Formula & Symmetry & System & Method & Result \\
\hline
LuTlSSe & P$\bar{6}$m2, No. 187 & - & SevenNet-l3i5 (machine-learned potential) & wavenumber of the lowest-lying optical phonon at the Brillouin zone centre (negative if imaginary) 26.48 cm⁻¹ \\
AgAlSn & F$\bar{4}$3m, No. 216 & - & PBEsol & wavenumber of the lowest-lying optical phonon at the Brillouin zone centre (negative if imaginary) 147.5 cm⁻¹; electron MFP at 300 K 8.254 nm \\
zirconium ditelluride & R$\bar{3}$m, No. 166 & -1% biaxial strain in the (0001) plane & r2SCAN+D3(BJ) & wavenumber of the lowest-lying optical phonon at the Brillouin zone centre (negative if imaginary) 101.7 cm⁻¹ \\
Cs$_{3}$LiMoWO$_{8}$ & P3m1, No. 156 & - & PET-OMat-S (machine-learned potential) & wavenumber of the lowest-lying optical phonon at the Brillouin zone centre (negative if imaginary) 20.13 cm⁻¹ \\
Ca$_{2}$NiPd & Fm$\bar{3}$m, No. 225 & on the lattice of Ca2PtPd & r²SCAN & wavenumber of the lowest-lying optical phonon at the Brillouin zone centre (negative if imaginary) 77.88 cm⁻¹ \\
Be2CdSSe2 & Cmc21 & on the lattice of Be2ZnSSe2 & HSE06 & wavenumber of the lowest-lying optical phonon at the Brillouin zone centre (negative if imaginary) 61.99 cm⁻¹ \\
CrP & Cmcm & - & PET-OMat-S (machine-learned potential) & wavenumber of the lowest-lying optical phonon at the Brillouin zone centre (negative if imaginary) 107.7 cm⁻¹ \\
Mo₂MnVPt₄ & Cmmm & - & PBEsol & wavenumber of the lowest-lying optical phonon at the Brillouin zone centre (negative if imaginary) 80.24 cm⁻¹ \\